First-principles data

Task: estimate the rev-vdW-DF2 result for Al(Me-amd)(CH3) surface species on Al/Co-terminated CoAl(110) (Me-amd: N,N'-dimethylacetamidinate).
Answer: C-C bond length within the adsorbate 1.49 Å

Task: estimate the RPBE//rev-vdW-DF2 result for the reaction IrH(PF3)4(g) + SiCl4(g) + 3/2 H2(g) → IrSi(s) + 4 PF3(g) + 4 HCl(g) (remark: this method missed its lab check, putting depositions too far uphill).
Answer: electronic reaction energy 3.14 eV, reaction free energy with each gas at 1 bar (200 °C) -0.55 eV, reaction free energy with each gas at 1 bar (300 °C) -1.26 eV and reaction free energy with each gas at 1 bar (400 °C) -1.96 eV

Q: What does transition-state theory on ωB97M-V//r2SCAN+rVV10 give for the reaction BCl3 → BCl2* + Cl* on amorphous HfO2 with 6.7 OH per nm² (1.19 nm² cell, gas at 10 Pa) (remark: r2SCAN+rVV10 missed its lab check on sticking probabilities; includes a surface proton's move; one patch of a glass that a learned potential made; other bonds change too)?
A: The log10 of the rate constant of the reaction from the adsorbed state in s⁻¹ (250 °C) is 11.8.

Q: What does ωB97M-V//ωB97X-D3(BJ) give for gaseous MoOCl(OtBu) (name: (tert-butoxo)chlorooxomolybdenum) (remark: the singlet is spin-contaminated, so the true gap may differ much)?
A: The electronic energy of the singlet relative to the triplet is 0.18 eV.

Task: estimate the r2SCAN-D4//PBE0-D3(BJ) result for the gas-phase reaction WOF4(py) → WOF4 + pyridine (py: pyridine) (remark: this method missed its lab check).
Answer: bond dissociation enthalpy at 298 K 110.0 kJ/mol

Task: estimate the B2GP-PLYP-D3(BJ)//ωB97X-D3(BJ) result for the electron-impact fragmentation of TaCl(NH2) gas into the cation Ta(NH2)⁺ and the atomic anion Cl⁻ (remark: not checked against measurements; a ground state's spin is unsure).
Answer: thermochemical threshold energy at 0 K 8.40 eV

Task: estimate the PW6B95-D3(BJ)//ωB97X-D3(BJ) result for the gas-phase oxidative addition Ru(C2H5)Cp(CO) + SiH2Cl2 → RuH(SiHCl2)(C2H5)Cp(CO) (remark: the same calculation in ωB97M-V missed its lab check on transition metals' reaction enthalpies; the bond is only partly broken in the product).
Answer: reaction enthalpy at 298 K -111.1 kJ/mol

Task: estimate the ωB97M-V//ωB97X-D3(BJ) result for the gas-phase dissociative electron attachment e⁻ + BBr3(CO) → BBr2(CO) + Br⁻ (remark: not checked against measurements).
Answer: thermochemical threshold energy at 0 K -0.57 eV

Task: estimate the PBEsol result for Y-doped wurtzite AlN with Y on 16.7% of cation sites ((0001) epitaxial film, biaxial strain of +3%, alloy modelled by one Al40Y8N48 SQS, spatially uniform P reversal passing through hexagonal BN-like layers).
Answer: spontaneous polarization (half the charge switched along c) 102.4 μC/cm²

Task: estimate the CCSD(T)//ωB97X-D3(BJ) result for gaseous Lu(OH) (name: hydroxolutetium) (remark: not checked against measurements).
Answer: vertical ionization energy 6.67 eV and adiabatic ionization energy 6.66 eV

Task: estimate the B2GP-PLYP-D3(BJ)//ωB97X-D3(BJ) result for the reaction WO2Br2(g) + e⁻ → WO2Br⁻(g) + Br(g) (remark: not checked against measurements).
Answer: thermochemical threshold energy at 0 K 1.65 eV

Q: What does ωB97M-V//ωB97X-D3(BJ) give for gaseous SiCl2(NEtMe) (name: dichloro(ethylmethylamido)silicon)?
A: The Si 3p share of the extra electron's orbital in the relaxed anion is 37 %, the Si 3s share of the extra electron's orbital in the relaxed anion is 30 %, the Cl 3p share of the extra electron's orbital in the relaxed anion is 23 % and the root-mean-square radius of the extra electron's orbital in the relaxed anion is 1.9 Å.

Q: What does harmonic transition-state theory on optB88-vdW//rev-vdW-DF2 give for the reaction CH2OH* → CHOH* + H* on Si-terminated CoSi2(111) (remark: the same calculation in rev-vdW-DF2 missed its lab check on barriers)?
A: The log10 of the forward rate constant in s⁻¹ (200 °C) is 7.9, the log10 of the forward rate constant in s⁻¹ (300 °C) is 8.7, the log10 of the forward rate constant in s⁻¹ (400 °C) is 9.2 and the log10 of the backward rate constant in s⁻¹ (300 °C, per site at unit coverages) is 9.6.

Task: estimate the HSE06 on r2SCAN geometries result for a Ga atom (bonded to 5 O; 2.60 Å from the defect) at interstitial H (charge +1; as a hydroxyl; nearest metals Zn at 2.4 Å, Zn at 2.4 Å, Zn at 2.5 Å, Ga at 2.6 Å and Ga at 2.7 Å) in Ga-Zn-O in the amorphous phase (Ga:Zn at. ratio 1:1) (remark: such values missed their lab check; a learned potential made the glass; includes a lasting rearrangement of the glass).
Answer: quadrupole coupling C_Q of ⁷¹Ga -17.4 MHz

Q: What does optB88-vdW//rev-vdW-DF2 give for the Langmuir–Hinshelwood step cyclo[CCH2CH2CHCHCH2CH2CH](a) + O(a) → cyclo[CCCH2CH2CHCHCH2CH2](a) + OH(a) over Ru(0001) (remark: the same calculation in rev-vdW-DF2 missed its lab check)?
A: The activation barrier from the separately adsorbed reactants is 1.13 eV.

Task: estimate the r2SCAN result for an O atom (bonded to 1 In and 3 Zn; 3.49 Å from the defect) at interstitial H (charge -1; as a hydroxyl; nearest metals Zn at 2.4 Å, Zn at 2.4 Å, Zn at 2.5 Å, In at 2.7 Å and Ga at 2.8 Å) in amorphous InGaZnO4 (remark: such values missed their lab check; a learned potential made the glass; metals trap two of the electrons, and in HSE06 such forms are almost never as stable as charge +1; includes a lasting rearrangement of the glass).
Answer: quadrupole coupling C_Q of ¹⁷O 2.10 MHz and field-gradient asymmetry η 0.56

Task: estimate the B2GP-PLYP-D3(BJ)//ωB97X-D3(BJ) result for gaseous IrClBr2 (name: dibromochloroiridium) (remark: not checked against measurements; a ground state's spin is unsure).
Answer: adiabatic ionization energy 9.08 eV, adiabatic electron affinity 3.32 eV and anion vertical detachment energy 3.55 eV

Q: What does HISS give for a-Al2O3/a-In3GaZn2O8 interface with a nearby oxygen vacancy (distance to interface 1 = 2.0 Å, in a-Al2O3, nearest neighbors 2 × Al, 1 × In) (remark: one site in one model; a metastable level in HSE06; includes a wider rearrangement of the stack; not converged with the cell's size; the same calculation in HSE06 missed its lab check)?
A: The transition level above valence band of amorphous In3GaZn2O8 (+1/0) is 2.77 eV.

Q: What does PBEsol (partly with r2SCAN force constants) + T-matrix and Boltzmann transport give for Mg on C's site in 3C-SiC (F-43m) (charge +4, Mg relaxed off the site, like an interstitial beside a vacancy, no free-carrier scattering, 1e20 defects/cm³) (remark: the same calculation in r2SCAN missed its lab check on dopants that give free carriers; the defect's scattering is probably a little low; from a small supercell, whose images affect the defect strongly)?
A: The mean phonon-defect scattering rate (2 THz) is 1.3 ns⁻¹, the mean phonon-defect scattering rate (3 THz) is 19 ns⁻¹, the mean phonon-defect scattering rate (4 THz) is 480 ns⁻¹, the mean phonon-defect scattering rate (6 THz) is 110 ns⁻¹, the mean phonon-defect scattering rate (8 THz) is 160 ns⁻¹ and the mean phonon-defect scattering rate (12 THz) is 180 ns⁻¹.

Task: estimate the rev-vdW-DF2 result for the band of the symmetric C-H stretch of CH3 bonded to Si (3 modes per cell) at the reacting site after the step O-H* + SiMe3(NMe2) → O-SiMe3* + HNMe2 on hydroxylated MgO(111), with 13.1 bridging OH per nm² (0.9 nm² per periodic cell) (remark: not checked against measurements; the product may have lower forms).
Answer: infrared intensity (per cell, field normal to the surface) 2.3 km/mol

Task: estimate the r2SCAN+rVV10 result for a surface W atom (bonded to 10 W, and to Cl of the adsorbate; level with the adsorbate-free surface's top heavy atom; one of 4 alike) beside reacted BCl3 (split into BCl (on W) and 2 × Cl (on W)) on bare W(110) surface (surface coverage 0.88 nm⁻²) (remark: other products may be lower).
Answer: shortest bond length W-W 2.66 Å, longest bond length W-W 3.18 Å and bond length W-Cl (to the adsorbate) 2.46 Å

Task: estimate the HSE06 on r2SCAN+rVV10 geometries result for a free-standing (110) film of 6 cation layers cut from tetragonal (P42/nmc) ZrO2 (indexed on a 3.6 × 3.6 × 5.2 Å cell, with 2 NH3 taken up on each face per 26 Å² cell) (remark: not checked against measurements; it may have no barrier to the lower form; sensitive to the arrangement of H; only metastable).
Answer: magnitude of the difference between its faces' vacuum levels 0.01 eV and change in ionisation energy from the bare film (from the bulk band edge, mean of both faces) -2.68 eV

Task: estimate the PBEsol result for the band of the C-N stretch of N bonded to C and Mo (mixed with the skeletal bend at C bonded to three C and N; Mo-N stretch of N bonded to C and Mo; one mode per cell) at the reacting site after the step O-H* + Mo(NtBu)2(NMe2)2 → O-Mo(NtBu)2(NMe2)* + HNMe2 on (101)-oriented alpha-cristobalite SiO2 with 4.9 Q3 Si-OH surface sites per nm² (1.6 nm² per periodic cell) (remark: not checked against measurements; the product may have lower forms).
Answer: infrared intensity (per cell, field normal to the surface) 19 km/mol

Q: What does HSE06 on r2SCAN geometries give for Ag diffusion via vacancies in Ta2N (P-31m, No. 162) (on the Ta sublattice, in a pair with one Ta vacancy) (remark: not checked against measurements; a hybrid on so coarse a k-mesh is unreliable in a metal; activation energies built on it missed their lab check)?
A: The migration barrier (within the (001) plane) is 4.25 eV.

Q: What does PBEsol give for Y,Mo co-doped antipolar orthorhombic Pbca ZrO2 with 12.5% Y and 6.25% Mo on the cation sites (zero stress, one Zr26Y4Mo2O64 special quasirandom structure (SQS)) (remark: not checked against measurements)?
A: The shortest edge of the pseudocubic cell is 5.053 Å, the middle edge of the pseudocubic cell is 5.096 Å and the longest edge of the pseudocubic cell is 5.266 Å.

Task: estimate the r2SCAN+rVV10 result for the reaction PH3(g) → PH2* + H* (dissociative adsorption) at neighbouring atoms of two dimers in one row (bare Si and bare Si) on clean Si(001)-2×1 (2.36 nm² cell) (remark: this method missed its lab check on barriers; the path was followed in a higher electronic state).
Answer: activation barrier (from the adsorbed state) 0.43 eV, transition-state energy (relative to the separated reactants) -0.87 eV and reverse barrier 1.39 eV

Q: What does non-spin-polarized r2SCAN+rVV10//rev-vdW-DF2 give for MoBr2(a) → MoBr(a) + Br(a) on the Mo(110) facet (remark: the same calculation in rev-vdW-DF2 missed its lab check; these minima needn't be the lowest)?
A: The forward barrier from the local minimum just before the transition state is 0.241 eV and the reverse barrier from the local minimum just after the transition state is 0.399 eV.

Q: What does ωB97M-V//ωB97X-D3(BJ) give for the fragmentation of gaseous SiCl2I2⁺ to SiClI2⁺ and a neutral Cl atom (remark: not checked against measurements)?
A: The dissociation energy at 0 K is 2.39 eV.

Q: What does r2SCAN+rVV10 give for the etch step HF(g) → F (on 3 Co) + H (on 3 Co) (HF breaking its H-F bond) on pristine Co(0001) surface (0.84 nm² slab cell)?
A: The Bader charge of the reacting F atom at the transition state is -0.66 e and the Bader charge of the reacting H atom at the transition state is 0.08 e.

Task: estimate the r2SCAN+rVV10 result for the reaction O-H* + HfCp(NMe2)3 → O-Hf(C5H5)(NMe2)2* + HNMe2 (with further changes of bonds; HfCp(NMe2)3 = (cyclopentadienyl)tris(dimethylamido)hafnium) on O-terminated TiN(111) with 1 ML O on the sites of the next N layer and H on 1/3 of the O atoms (in-plane cell area 0.93 nm²) (remark: other bonds change too).
Answer: length of the new Hf-O bond in the product 2.22 Å

Task: estimate the r2SCAN result for wurtzite ZnO with Cd on 16.7% of the cation sites (stress-free, one quasi-random Zn40Cd8O48 cell) (remark: not checked against measurements).
Answer: static permittivity perpendicular to c (at fixed strain) 9.41 and static permittivity along c (at fixed strain) 10.32

Task: estimate the PBE0-D3(BJ)/SMD//B3LYP-D4 with 12 explicit outer waters result for the dissociation of H3PO2 into H⁺ and H2PO2⁻ in aqueous solution (ligand, in any protonation state: hypophosphite) (remark: the method's mean absolute error on like measurements is 1.6 log units).
Answer: pKa at 25 °C 1.3